Simulation summary

C8H6CaO5 [P21/c] by r2SCAN+rVV10 shifted to the HSE06 gap → refractive index at 589 nm (nearly perpendicular to the ab plane) 1.63, refractive index at 589 nm (along b) 1.75, refractive index at 589 nm (at 8° from a) 1.82
NbTcO4 [I41md] by r2SCAN → electron mass (in the ab plane) 2.1 m_e, electron mass (along c) 7.1 m_e
CoC4O4·4H2O [C2/c] by HSE06 → calculated least direct gap 3.41 eV
triclinic C$_{15}$H$_{16}$IN$_3$O$_5$ [P-1] by r2SCAN+rVV10 → electrons per atom (filled shells, C 2p) 2.7, band centre from the valence band top (filled shells, C 2p) -4.73 eV, electrons per atom (filled shells, H 1s) 0.7, band centre from the valence band top (filled shells, H 1s) -5.09 eV, electrons per atom (filled shells, O 2p) 4.4, band centre from the valence band top (filled shells, O 2p) -3.66 eV
ScB2C2 [Pbam] by r2SCAN → reflectance (450 nm) 25 %, reflectance (550 nm) 25 %, reflectance (633 nm) 33 %, reflectance (650 nm) 35 %
monoclinic MnCrGeF$_6$ [Cc] by r2SCAN+U → gap slope with pressure -115 meV/GPa, calculated gap slope with log volume 1.61 eV, calculated least direct gap slope with log volume 1.60 eV, log moment slope with log volume 0.02, hydrostatic bulk modulus 14.1 GPa
monoclinic AlNbO$_4$ [C2/m] by r2SCAN + SOC → r2SCAN gap with the coupling 3.39 eV
hexagonal YMnC$_2$ [P6$_3$/mmc] by r2SCAN → magnetic moment 0.00 μB/atom
DySBr [Pmmn] by r2SCAN+rVV10 → hole mass (along b) 0.22 m_e, hole mass (along a) 1.0 m_e, hole mass (along c) 22 m_e
rhombohedral BaRh [R-3m] by r2SCAN+rVV10 → volume 35.2 Å³/atom
tetragonal NiRh$_4$Ir$_5$ [P4/mmm] by r2SCAN → states at the Fermi level 1.06 per eV per atom
triclinic RbRhH$_4$ [P-1] by r2SCAN shifted to the HSE06 gap → refractive index at 589 nm (at 20° from b) 1.85, refractive index at 589 nm (at 47° from c) 1.93, refractive index at 589 nm (along a) 3.00
cubic Fr$_2$RbCrF$_6$ [Fm-3m] by r2SCAN+U → electron density of states mass 5.5 m_e, effective density of conduction states at 300 K 3.2e+20 per cm³, distance to the next conduction band of its spin 0.00 eV, distance to the conduction bottom of the other spin 0.81 eV, hole density of states mass 38 m_e, effective density of valence states at 300 K 5.9e+21 per cm³
tetragonal Mn$_3$Co [P4/mmm] by r2SCAN → states at the Fermi level per eV per atom of its element (Mn 3d) 0.61, states at the Fermi level per eV per atom of its element (Co 3d) 0.22
Li7N2I [R3m] by r2SCAN → volume 13.8 Å³/atom
tetragonal TlNi$_2$S$_2$ [I4/mmm] by r2SCAN → formation energy -0.39 eV/atom